HSE06 predicts that HfInSe2 in R3m (remark: doubtful: it includes the strain energy of another functional's geometry) has an E_form of -1.05 eV atom⁻¹.
HSE06 predicts that GaIn7As6Sb2 in Pm has an E_form of -0.31 eV atom⁻¹.
PET-OMAD-S (machine-learned potential) predicts that La4Te3S5 in P2 has an E_form of -1.52 eV atom⁻¹.
WC gives Mo3Ti4 in R-3m (remark: doubtful: it includes the strain energy of another functional's geometry) an E_form of -0.07 eV atom⁻¹.
PBEsol gives HgCd2SnS4 in I-4 an E_form of -0.39 eV atom⁻¹.
PBEsol predicts that AlInS2 in C2/m has an E_form of -0.79 eV atom⁻¹.
PBEsol gives Ag2La4As4SO in Cm an E_form of -1.43 eV atom⁻¹.
r2SCAN gives Cs4KRb3Cd8Sb4As4 in P1 an E_form of -0.52 eV atom⁻¹.
MS-B86bl predicts that ZnHf2C in R-3m (remark: doubtful: it includes the strain energy of another functional's geometry) has an E_form of -0.61 eV atom⁻¹.
HSE06 predicts that ZnGa4As4S in R3m has an E_form of -0.54 eV atom⁻¹.
HSE06 predicts that Bi6Sn3CeLa2 in C2/m (remark: doubtful: it includes the strain energy of another functional's geometry) has an E_form of -0.54 eV atom⁻¹.
LDA predicts that Cu2Pt3 in R-3m (remark: doubtful: it includes the strain energy of another functional's geometry) has an E_form of -0.08 eV atom⁻¹.